Task: estimate the r2SCAN+rVV10 result for initially clean ZrN(100) after adsorption of 28.6 O atoms per nm² (0.84 nm^2 surface supercell) (remark: a rebuilt layer, which a real surface needn't reach; from a provisional projection; its electronic state is in doubt; the slab may be too thin).
Answer: mean pre-modification ICOHP of the unbroken back bonds to N for a lifted surface Zr atom that binds 5 added O -3.58 eV and bond-averaged ICOHP after modification between a lifted surface Zr bound to 5 added O and the N neighbours to which it is still back-bonded -5.34 eV

Task: estimate the rev-vdW-DF2 result for the band of the antisymmetric Si-O stretch of O bonded to two Si (one mode per cell) at the reacting site before the step O-SiMe3* + AlMe3 → O-AlMe2* + SiMe4 (earlier: SiMe3(NMe2) binds at O-H and loses NMe2 as HNMe2) on hydroxylated α-cristobalite SiO2(101) (single silanols, 4.9 OH/nm²) (supercell cross-section 1.6 nm²).
Answer: ⟨d⟩ of the stretching bonds 1.640 Å

Q: What does TASK give for an N vacancy with added H and F near the interface of Si3N4 on the polar faces of GaN (in the GaN, 1.4 Å away from interface 1 with Si3N4, gallium face (0001)) (remark: one site in one model; shallow levels aren't counted)?
A: The preferred charge state in the p-type limit (Fermi level at the GaN VBM) is 3 e and the stable charge state for the Fermi level at the GaN conduction band minimum is 1 e.

Q: What does r2SCAN on HSE06 geometries give for the Ta-O pair (Ta_{Hf}–O_{i}) in ordered Hf0.5Zr0.5O2 in Pc (polar orthorhombic phase, Hf and Zr in alternate (001) planes, charge -2, spin 1/2, about C1 symmetry, nucleus: O with 1 Ta at 2.03 Å, 1 Hf at 2.12 Å and 1 Zr at 2.18 Å, 2.03 Å from the atom with the most spin)?
A: The nuclear quadrupole coupling constant of ¹⁷O is 2.33 MHz and the Voronoi atomic spin population ρ is 0.044 electrons.

Task: estimate the ωB97X-D3(BJ) result for the gas-phase oxidative addition Cu(hfac) + CH3OH → CuH(CH3O)(hfac) (hfac: hexafluoroacetylacetonate) (remark: a species has a lower, rearranged form).
Answer: q(Cu) (Hirshfeld, product) 0.60 e

Task: estimate the r2SCAN + T-matrix result for Cl on C's site in C in Fd-3m (charge +2, 1 unpaired electron) (remark: not checked against measurements; leaves out scattering by the defect's spin or reorientation).
Answer: lowest phonon scattering resonance frequency (sharp or broad) from phase-shift analysis 7.8 THz

Q: What does BEEF-vdW on rev-vdW-DF2 geometries give for an ordered monolayer of the carboxylic acid C13H26O2 (R-COOH → RCOO* + H*, R = dodecyl, H* on a surface anion) on clean rutile GeO2 (110) surface (4.2 molecules/nm², 3 per cell) (remark: not checked against measurements; sensitive to the slab's thickness; protons moved, so the layer isn't quite the equation's product)?
A: The SAM formation energy per molecule vs the unfunctionalized surface and gas-phase precursor (negative if exothermic) is -1.85 eV.

Task: estimate the r²SCAN result for Ge_i in amorphous Ta75Si25 (starting positions at the largest voids, after relaxation, mean over sites) (remark: not checked against measurements; a learned potential made the glass).
Answer: solution energy relative to bulk Ge 0.77 eV

Q: What does r²SCAN give for an O atom (bonded to 1 In and 3 Zn; 3.18 Å from the defect) at interstitial H (charge -1; as H on metal; nearest metals Zn at 1.7 Å, In at 1.9 Å, Zn at 2.2 Å, In at 2.5 Å and Zn at 2.9 Å) in In-Zn-O in the amorphous phase (In:Zn at. ratio 1:3) (remark: not checked against measurements; a learned potential made the glass; usually not the lowest form at this charge; without the cell's charged background, about 0.2 eV higher per unit of positive charge; with the core hole its sign may differ)?
A: The initial-state O 1s core-level binding energy shift relative to the O average in the defect-free film is -0.01 eV and the initial-state oxygen 1s core-electron binding energy minus that of the same atom without the defect is -0.05 eV.

Q: What does optB88-vdW//rev-vdW-DF2 give for the reaction Ru(CH2CHCHCH2)(PhEt)* → Ru(PhEt)* + CH2CHCHCH2* on Ru(0001) precovered with 10.1 H per nm² (1.59 nm² cell, PhEt: ethylbenzene) (remark: the same calculation in rev-vdW-DF2 missed its lab check on clean surfaces' barriers; an adsorbate's ring lies on the surface, and has nearly left its metal; the barrier may be far too high, as the path may not begin at the reactant's lowest pose; the search may have missed a lower arrangement of the layer; the saddle is mainly another motion than the bond's breaking)?
A: The intrinsic activation energy of the surface step, from the adsorbed reactant is 1.50 eV.

Task: estimate the HISS result for substitutional nitrogen (N_O) with additional hydrogen near the a-Al2O3/a-InGaZn4O7 heterointerface (at a depth of 6.4 Å in amorphous InGaZn4O7 from interface 1) (remark: one site in one model; includes a wider rearrangement of the stack; the same calculation in HSE06 missed its lab check).
Answer: (+5/+3) charge transition level above the a-InGaZn4O7 VBM 1.78 eV and (+3/0) charge transition level above the a-InGaZn4O7 VBM 1.81 eV

Q: What does GGA-PBEsol give for monoclinic cobalt monogermanide (remark: not checked against measurements)?
A: The ρλ product (constant mean free path), xx, along a is 28.1 ×10⁻¹⁶ Ω m², the ρyy λ along b in the constant-mean-free-path approximation is 5.97 ×10⁻¹⁶ Ω m², the product of resistivity and mean free path (ρλ)_zz at constant λ is 18.7 ×10⁻¹⁶ Ω m², the (ρλ)_xz, constant mean free path is 0.489 ×10⁻¹⁶ Ω m² and the directionally averaged resistivity–mean free path product, constant-λ approximation is 11.7 ×10⁻¹⁶ Ω m².

Task: estimate the r²SCAN result for N-vacancy-assisted migration of N-site F in c-boron nitride (path: the lowest for long-range travel, charge +3) (remark: the pair may not be bound; a rival form or path lies close; not checked against measurements).
Answer: Em(ΔV/V0 = -1.5%, hydrostatic strain) 6.137 eV, Em(ΔV/V0 = +1.5%, hydrostatic strain) 5.888 eV, Em at -2% biaxial (001) in-plane strain, most favourable orientation 5.866 eV, Em at +2% biaxial (001) in-plane strain, most favourable orientation 5.279 eV, minimum hopping barrier among orientations at ε = -1% under uniaxial stress σ ∥ [110] 5.979 eV and minimum hopping barrier among orientations at ε = +1% under uniaxial stress σ ∥ [110] 5.670 eV

Task: estimate the optB88-vdW on rev-vdW-DF2 geometries result for an ordered monolayer of the phosphonic acid C11H23O3P (R-PO(OH)2 → RPO3H* + H*, R = undec-10-enyl, H* on a surface anion) on bare AlN(10-10) (4.32 molecules per nm², 2 per cell) (remark: this kind of calculation missed its lab check; such changes were mostly too negative; protons moved, so the layer isn't quite the equation's product; the molecules pull a cation off the surface, and may etch it).
Answer: work function change upon coating (vacuum level shift, no band bending) -0.98 eV

Task: estimate the HSE result for V_In close to the interface of HfO2 and In-terminated InAs(001) (in InAs, 1.0 Å from HfO2/InAs interface 2, lower cation-terminated InAs(001) face, site coordinated by 2 As and 2 O) (remark: one site in one model; this method missed its lab check).
Answer: isotropic part of the 75As hyperfine tensor at the atom with the largest spin, charge state -2 311.5 MHz

Task: estimate the r2SCAN with HSE06 band edges result for a Cu interstitial defect (Cu_{i}) in silicon carbodiimide nitride in Aea2 (remark: a lower state may be missing; the carriers may be the host's own; a charge may not be stable; a further charge may be stable).
Answer: lowest stable defect charge state -3 e

Q: What does DD-RSH-CAM give for interstitial Ar in HfSiO4 in I41/amd?
A: The nearest-neighbor Ar-O distance (charge state 0) is 2.28 Å and the nearest-neighbor Ar-O distance (charge state -2) is 2.34 Å.

Task: estimate the RPBE ΔSCF on r2SCAN+rVV10 geometries result for a Ti atom (in Cl3Ti; bonded to 3 Cl, and to 2 Co of the surface) of the adsorbed product of the step TiCl4 → TiCl3* + Cl* on clean Co(0001) (surface coverage 1.19 nm⁻²) (remark: not checked against measurements; the product may have lower forms; about the mean of a spin-split line; less sure for a transition metal in a compound).
Answer: XPS chemical shift of Ti 2p3/2 vs. Ti bonded to 4 Cl in TiCl4(g) (adsorbate-free surface work function added) -5.14 eV

Q: What does HSE06 ΔSCF on r2SCAN+rVV10 geometries give for a W atom (in Cl3W; bonded to 3 Cl, and to 4 Si of the surface) of reacted WCl5 (split into Cl3W (on Si) and 2 × Cl (on Si)) on pristine p(2×2)-reconstructed Si(100) with buckled dimers (surface coverage 0.85 nm⁻²) (remark: its lab check passed, but had no case like this; its calibration, in a metal, may not carry over; other products may be lower; less sure, as electrons probably drifted into a level that the hole pulls down; about the mean of a spin-split line; less sure for a transition metal in a compound)?
A: The W 4f7/2 binding energy (referenced to the vacuum level of the adsorbate-free surface, calibrated to one measured line) is 37.59 eV.

Task: estimate the HSE result for O-site N in amorphous Ga-Zn mixed oxide ([Ga]:[Zn] = 5:1) (on a threefold-coordinated O site with Ga neighbors at 1.84, 1.88 and 1.90 Å in the pristine host) (remark: a learned potential made the glass; not checked against measurements, and a related check on crystals missed; a single hole may be bound too weakly; one site in one model).
Answer: correlation energy U 0.54 eV

Task: estimate the RPBE result for Mo diffusion along the Σ3 (111)[1-10] symmetric tilt grain boundary in fcc Ir (remark: the same calculation in r2SCAN missed its lab check).
Answer: energy difference between substitutional Mo and the most stable state of Mo there 0.00 eV and energy of the Mo_Ir–V_Ir pair relative to the most stable Mo state there 1.12 eV

Task: estimate the r2SCAN ΔSCF on r2SCAN+rVV10 geometries result for a surface O atom (bonded to 3 Zn, and to Al of the adsorbate; 0.1 Å above the adsorbate-free surface's top heavy atom; O-Zn 2.00 to 2.12 Å, O-adsorbate Al 1.81 Å) beside the adsorbed product of the step AlMe2(OiPr) → AlMe(OiPr)* + Me* on bare (10-10) facet of hexagonal wurtzite ZnO (surface coverage 0.75 nm⁻²) (remark: its lab check passed, but had no case like this; the product may have lower forms).
Answer: O 1s binding energy (referenced to the vacuum level of the adsorbate-free surface, calibrated to one measured line) 535.62 eV, binding energy offset of the oxygen 1s photoemission peak from the substrate's own peak 0.16 eV, O 1s CLS in the initial-state approximation, relative to the substrate peak -0.14 eV and final-state contribution to the O 1s core-level shift relative to the substrate peak 0.30 eV

Q: What does DFT-LDA give for (In, Y) co-doped layered hexagonal AlN with 16.7% In and 16.7% Y on the cation sites, layers held flat (cell and ions relaxed to zero stress, single Al32In8Y8N48 SQS cell) (remark: not checked against measurements)?
A: The energy referenced to the wurtzite polymorph is 223.9 meV per formula unit.

Q: What does HSE06-D3(BJ)//r2SCAN+rVV10 give for a neutral S atom on Si's site in H-covered Si(001)-2×1, strained by −3.0% in its plane (2.22 nm² cell) (remark: a carrier lies partly on the slab's underside; includes a rearrangement of the surface; its k-points omit Γ, so the gap may be too wide)?
A: The computed Eg of the slab with S in the top atomic layer is 1.37 eV, the vacuum-aligned HOMO energy of the slab with S in the top atomic layer is -5.02 eV, the E_LUMO − E_vac of the slab with S in the topmost atomic layer is -3.65 eV, the computed slab band gap including surface states, S in the second atomic layer is 1.14 eV, the slab HOMO level with S in the first subsurface atomic layer, relative to vacuum is -4.95 eV and the bottom of the unoccupied states of the slab with S in the second atomic layer, relative to the vacuum level is -3.81 eV.

Task: estimate the PBEsol on HSE06 geometries result for Ir on Zr's site in monoclinic ZrO2 in P21/c (charge +1, spin 1, about C1 symmetry, nucleus: Ir with 6 O at 1.85 to 2.05 Å, part of the defect and with the most spin) (remark: transition-metal guests' couplings missed their lab check; the ground state is unsure; the orbital term is left out, and may be large; the isotropic part lacks core polarization).
Answer: anisotropic ¹⁹³Ir hyperfine constant b (A∥ = a + 2b) 10.7 MHz

Q: What does HSE give for Al-site Fe (Fe_{Al}) in rhombohedral lanthanum aluminate in R-3c (total spin moment of 5 μB in the 0 charge state and 4 μB in the -1 charge state) (remark: such values missed their lab check)?
A: The full width at half maximum of the emission band at 0 K for electron capture at charge 0 is 0.52 eV and the emission bandwidth at 0 K for hole capture by a center of charge -1 is 0.53 eV.

Q: What does HSE06 (partly with r2SCAN force constants) + T-matrix and Boltzmann transport give for As-site Bi (Bi_{As}) in cubic indium arsenide in F-43m (charge state q = 0) (remark: the same calculation in r2SCAN missed its lab check)?
A: The lattice thermal conductivity at 300 K for a defect concentration of 1 × 10¹⁷ cm⁻³ is 27.2 W/m-K, the lattice component of the thermal conductivity at 300 K with 1 × 10¹⁸ defects per cm³ is 26.5 W/m-K, the κph (T = 300 K, n_def = 1 × 10¹⁹ cm⁻³) is 22.8 W/m-K, the lattice thermal conductivity at 300 K for a defect concentration of 1 × 10²⁰ cm⁻³ is 14.9 W/m-K and the lattice thermal conductivity (LTC) with 1 × 10^21 defects/cm^3 at T = 300 K is 7.27 W/m-K.

Q: What does ωB97X-D3(BJ) give for the reactant complex of the gas-phase abstraction Cu(P(CH3)3)Cp + Cl → Cu(P(CH2)(CH3)2)Cp + HCl (doublet)?
A: The C-H internuclear distance for the bond broken in going from reactants to products is 1.10 Å, the carbon-hydrogen bond order from Mayer analysis for the bond that the reaction breaks is 0.93, the d(Cl–H) for the bond formed by the reaction is 2.93 Å and the Mayer bond order (MBO) of the Cl–H bond created during the reaction is 0.02.

Q: What does r2SCAN-D4/SMD//B3LYP-D4 give for the Zn(OH)(H2O)2-OSn(OH)3 + OH⁻ reaction in water (Zn-O cleavage, cluster model of In, Ga, Zn or Sn oxide, e.g. IGZO, ITO) (with 3 extra water molecules treated explicitly, 1 mol L⁻¹ etchant, via hydrolysis) (remark: this method missed its lab check; the metal has fewer neighbors than in many solids, so may react far more easily than its film; the metal may hold too few waters; ωB97M-V's barriers on metals are below measured ones; forms with a further bridge, which can be much lower, were left out)?
A: The ΔG‡ at 25 °C (maximum rise in G from the reactants or any prior minimum) is 39.0 kJ mol⁻¹ and the log10 of the pseudo-first-order Eyring rate constant per bond in s⁻¹ at 25 °C and 1 mol/L etchant is 6.0.

Task: estimate the r2SCAN-D4//ωB97X-D3(BJ) result for the gas-phase dissociative electron attachment e⁻ + AsMe2(NEt2) → AsMe2⁻ + NEt2 (remark: not checked against measurements).
Answer: thermochemical reaction threshold ΔE(0 K) 1.52 eV

Q: What does r2SCAN+rVV10 give for the reaction Sn (adatom) + Ga (top layer) → Sn (top layer) + Ga (adatom) (incorporation of an adatom) on adsorbate-free GaAs(110) (periodic surface cell, 1.35 nm²)?
A: The average distance from the Sn adatom to its bonded host neighbors is 3.01 Å and the ⟨r⟩ of the Sn–host bonds with Sn embedded in the topmost layer is 2.78 Å.

Q: What does PBEsol on HSE06 geometries give for a vacancy of Ga next to interstitial H in zinc-blende GaP in F-43m (charge 0, spin 1, about C3v symmetry, nucleus: P with 3 Ga at 2.34 to 2.36 Å, with the most spin, mean of 3 alike) (remark: the isotropic part lacks core polarization; in a test radical the isotropic part was over 25% off the all-electron value)?
A: The ³¹P Fermi contact hyperfine constant is 158 MHz and the axial hyperfine parameter b of phosphorus-31 (with A∥ = a + 2b) is 55.1 MHz.